crystal	symmetry	case	method	result
Ta3GaN	Cmcm, no. 63	-	r²SCAN	cell length a 3.275 Å; lattice parameter b 10.54 Å; cell parameter along the c axis 8.262 Å; crystal density 14.59 g/cm^3; mean nearest-neighbor separation 2.262 Å; average distance between Ta and its 2 nearest neighbours 2.183 Å
Ir4Si5	P21/m, no. 11	tin at the iridium position (next to 3 Ir and 7 Si), sublattice concentration 1/16	r2SCAN+SOC	near-Fermi-level density of states (DOS, window half-width ≈ 0.4 eV) 0.184 states/eV per atom